Simulation summary

- Sc2InN3 [P-3m1], uniaxial strain ε = +2% along [0001]: DFT-LDA directional harmonic mean hole mass ⟨1/mh*⟩⁻¹ 0.398 mₑ, energy relative to the unstrained structure 4.789 meV/atom, tension-positive uniaxial stress 7.215 GPa
- Lu3CuS3Te2 [P-62m], biaxial ε∥ = -1.5%, (10-10) plane: PBEsol+D3 directional harmonic mean hole mass ⟨1/mh*⟩⁻¹ 0.583 mₑ